According to rVV10, monoclinic CoC4N2H8O4 in C2/m has a highest spin magnetic moment among all atomic sites of 2.580 μB.
According to LDA, trigonal MnPdPtO6 in P312 has a highest spin magnetic moment among all atomic sites of 2.557 μB.
At the r2SCAN+D3(BJ) level, the (010) surface of CuGeO3 in P21/c (13.5 Å film) shows a highest spin magnetic moment among all atomic sites of 0.690 μB.
According to TASK, Ca3MnN3 in Cmcm has a highest spin magnetic moment among all atomic sites of 2.151 μB.
According to HISS, the (110) surface of tetragonal HfMoO4 in I41/amd (3.5 Å thick layer) has a highest spin magnetic moment among all atomic sites of 1.288 μB.
At the r2SCAN+rVV10 level, spinel Ni2GeO4 shows a highest spin magnetic moment among all atomic sites of 1.675 μB. In experiments on Ni2GeO4 (Fd-3m), the ordered moment is 2.2 μB (cubic, for Ni, 4.2 K).
At the r2SCAN level, MnCrF5 in C2/c shows a highest spin magnetic moment among all atomic sites of 4.335 μB.
According to HSE06, rhombohedral MgLa2FeSe6 in R-3 has a highest spin magnetic moment among all atomic sites of 1.349 μB.